| crystal | space group | system | method | remark | result | lab value |
|---|---|---|---|---|---|---|
| CHfSiO$_{6}$ | P1 | ε$_{biax}$ = +3% in the (100) plane | GGA-PBE | - | hole eff. mass (directional harmonic avg.) 2.507 m_e | - |
| Zn$_{7}$S$_{4}$Se$_{3}$ | R3m | ε$_{biax}$ = +0.8% in the (0001) plane | GGA-PBEsol | - | hole eff. mass (directional harmonic avg.) 0.353 m_e; energy difference ΔE with respect to the unstrained lattice 1.006 meV per atom; ⟨σ$_{∥}$⟩ (tension positive) 1.129 GPa | - |
| AlB$_{3}$N$_{4}$ | Amm2 | under 1.5 GPa pressure | rVV10 | doubtful | hole eff. mass (directional harmonic avg.) 1.347 m_e | - |
| calcium tin titanium oxide Ca$_{2}$SnTiO$_{6}$ | P4/mmm | - | GGA-PBEsol | - | hole eff. mass (directional harmonic avg.) 1.148 m_e | - |
| beta-ZrNI | - | ε$_{biax}$ = -0.5% in the (0001) plane | PBE+D3(BJ) | - | hole eff. mass (directional harmonic avg.) 0.600 m_e; energy difference ΔE with respect to the unstrained lattice 0.764 meV per atom; ⟨σ$_{∥}$⟩ (tension positive) -1.104 GPa | - |
| sodium zinc oxide Na$_{2}$Zn$_{2}$O$_{3}$ | P4$_{3}$2$_{1}$2 | - | LDA | - | hole eff. mass (directional harmonic avg.) 0.827 m_e | - |
| cassiterite (SnO$_{2}$) | - | uniaxial [100] strain of -1% | PBE+D3 | - | hole eff. mass (directional harmonic avg.) 1.611 m_e | - |
| ordered PbS$_{0.5}$Se$_{0.5}$ | C2/m | - | mBJ | doubtful | hole eff. mass (directional harmonic avg.) 0.176 m_e | - |
| kyanite (Al$_{2}$SiO$_{5}$) | - | - | PBEsol+D3 | - | hole eff. mass (directional harmonic avg.) 2.411 m_e | - |
| barium aluminum niobium oxide Ba$_{2}$AlNbO$_{6}$ | Fm$\bar{3}$m | - | GGA-PBE | - | hole eff. mass (directional harmonic avg.) 1.180 m_e; Hill shear modulus 99.85 GPa; VRH Young's modulus 247.6 GPa; Poisson's ratio (Hill) 0.240; longitudinal sound velocity v$_{l}$ (polycrystalline) 6.842 km/s | - |
| HfTiO4 | Cm | +2% uniaxial strain along [010] | GGA-PBE | doubtful | hole eff. mass (directional harmonic avg.) 6.463 m_e | - |
| ScYAlN3 | P3m1 | - | GGA-PBEsol | - | hole eff. mass (directional harmonic avg.) 2.017 m_e; C11 209.3 GPa; C12 101.7 GPa; C13 94.57 GPa; C33 284.6 GPa | - |
| strontium hafnium titanium oxide Sr$_{3}$HfTi$_{2}$O$_{9}$ | P4/mmm | - | GGA-PBEsol | - | hole eff. mass (directional harmonic avg.) 1.401 m_e | - |
| zinc tin oxide ZnSnO$_{2}$ | P4mm | - | LDA | - | hole eff. mass (directional harmonic avg.) 1.173 m_e | - |
| lanthanum scandium aluminum oxide LaScAl$_{2}$O$_{6}$ | Fm$\bar{3}$m | - | GGA-PBE | - | hole eff. mass (directional harmonic avg.) 0.715 m_e | - |
| ordered ZnS$_{0.75}$Se$_{0.25}$ | Pm | uniaxial [001] strain of -0.75% | LDA | - | hole eff. mass (directional harmonic avg.) 0.415 m_e; energy difference ΔE with respect to the unstrained lattice 0.282 meV per atom; uniaxial stress (tension positive) -0.627 GPa | - |
| rock-salt AgBr | Fm-3m | - | WC | - | hole eff. mass (directional harmonic avg.) 0.496 m_e | hole mass 1.71 m_e (single crystal, polaron mass; one of two values from band anisotropy, cyclotron resonance) |
| CaTiO2S | P3m1 | - | GGA-PBE | - | hole eff. mass (directional harmonic avg.) 0.802 m_e; Hill shear modulus 43.48 GPa; VRH Young's modulus 115.5 GPa; C11 155.6 GPa; C12 103.0 GPa | - |
| ZrGeO$_{4}$ | P2/c | - | GGA-PBEsol | doubtful | hole eff. mass (directional harmonic avg.) 2.407 m_e | - |
| InPS4 | I-4 | at 3 GPa | PBEsol+D3(BJ) | - | hole eff. mass (directional harmonic avg.) 0.753 m_e | - |
| ordered AlSe$_{0.5}$S$_{0.5}$ | Pmn2$_{1}$ | - | GGA-PBEsol | - | hole eff. mass (directional harmonic avg.) 0.800 m_e; Hill shear modulus 14.66 GPa; VRH Young's modulus 38.20 GPa; Poisson's ratio (Hill) 0.303; longitudinal sound velocity v$_{l}$ (polycrystalline) 4.284 km/s | - |
| SnZrS$_{2}$Se$_{2}$ | P3m1 | uniaxial [1$\bar{1}$00] strain of +1% | LDA | doubtful: the gap is so narrow that the bands may be inverted | hole eff. mass (directional harmonic avg.) 0.537 m_e | - |
| GaSbS$_{3}$ | C2/m | - | LDA | - | hole eff. mass (directional harmonic avg.) 0.563 m_e | - |
| titanium tungsten oxide TiWO$_{5}$ | Pmc2$_{1}$ | - | TPSS | doubtful | hole eff. mass (directional harmonic avg.) 1.781 m_e | - |
| monoclinic WO3 | P21/c | -0.8% biaxial strain in the (001) plane | GGA-PBE | doubtful | hole eff. mass (directional harmonic avg.) 1.788 m_e | - |
| α-rhombohedral B | - | ε$_{biax}$ = -0.8% in the (10$\bar{1}$0) plane | GGA-PBEsol | - | hole eff. mass (directional harmonic avg.) 0.276 m_e; energy difference ΔE with respect to the unstrained lattice 1.690 meV per atom; ⟨σ$_{∥}$⟩ (tension positive) -4.636 GPa | unstrained B (β-rhombohedral, R-3m): hole mass 1.8 m_e |
| BAlN$_{2}$ | P$\bar{4}$m2 | ε$_{biax}$ = -0.5% in the (001) plane | r²SCAN | doubtful | hole eff. mass (directional harmonic avg.) 0.713 m_e | - |
| ordered SrHf$_{0.5}$Ti$_{0.5}$O$_{3}$ | Pmm2 | uniaxial [010] strain of -1% | GGA-PBE | doubtful | hole eff. mass (directional harmonic avg.) 1.292 m_e | - |
| ordered Rb$_{0.5}$Li$_{0.5}$F | C2/c | - | GGA-PBEsol | doubtful | hole eff. mass (directional harmonic avg.) 6.371 m_e | - |
| Ca$_{2}$SbF | P4/mmm | - | RPBE | - | hole eff. mass (directional harmonic avg.) 0.105 m_e; Hill shear modulus 30.27 GPa; VRH Young's modulus 74.38 GPa; C11 83.25 GPa; C12 42.35 GPa | - |
| PbCdSeTe | P3m1 | - | LDA | - | hole eff. mass (directional harmonic avg.) 0.405 m_e | - |
| AlGa$_{2}$PAs$_{2}$ | Pm | - | GGA-PBE | - | hole eff. mass (directional harmonic avg.) 0.170 m_e | - |